[LC-ωPBE-D3(BJ)/SMD//B3LYP-D4] the aqueous cleavage of the Si-N bond of SiH(OH)2-NHSiH3 (a cluster model of silicon nitride) by water, 3 further explicit waters, in pure water, direct path with no adduct (remark: this method missed its lab check; ωB97M-V's Si-N barriers are far below those from measured etch rates): Gibbs energy barrier at 25 °C (largest rise from the reactants or any minimum reached first) = 83.0 kJ/mol, log10 of the Eyring rate per bond in s⁻¹ (25 °C, in pure water) = -1.7
[PBE0-D3(BJ)/SMD//B3LYP-D4] the aqueous cleavage of the Si-N bond of Si(OH)2-NH in the ring Si(OH)2NH(SiH2NH)3 (a cluster model of silicon nitride) by water (helped by H3PO4), 3 further explicit waters, etchant at 1 mol/L, an alternative to the lowest path found, associative path (remark: this method missed its lab check; ωB97M-V's Si-N barriers are far below those from measured etch rates): Gibbs energy barrier at 25 °C (largest rise from the reactants or any minimum reached first) = 51.1 kJ/mol